DFT results

decomposition of surface-bound CH3CHCH to surface-bound CH3CCH and hydrogen adatom on Mo(110)
functional: r2SCAN+rVV10//rev-vdW-DF2
remark: the same calculation in rev-vdW-DF2 missed its lab check; no saddle, as the path falls straight to the products; the top lies below the separated reactants or products
maximum energy along the proposed reaction path, relative to the adsorbed reactant: -0.09 eV

Ge(001)-(2×1):H surface (termination intact outside the sites involved), band of the umbrella of SiH3 bonded to Ge (2 modes per cell) at the reacting site after the step Si2H6(g) → SiH3* + SiH3* (at the two atoms of one dimer (bare Ge and bare Ge)), 2.6 nm² cell
functional: r2SCAN+rVV10
remark: not checked against measurements; this method's intensities are noisy on Si and Ge, and weak ones by twofold or more; the product may have lower forms
IR intensity per cell with the field normal to the surface: 210 km/mol

(0001) surface of β-Si3N4 bearing 6.0 chlorine atoms and 6.0 NH groups per square nanometer, Mo(CO)6 adsorbed, 1.50 nm² cell
functional: rev-vdW-DF2//r2SCAN+rVV10
remark: not checked against measurements
ΔE_ads for the molecularly adsorbed state (negative = stable): -0.32 eV

intralayer C interstitial in free-standing monolayer 1T-SnS2
functional: DFT-HSE06
remark: depends on the cell's size; the same atoms are lower as another defect; not checked against measurements
formation energy when neutral (from graphite): 3.87 eV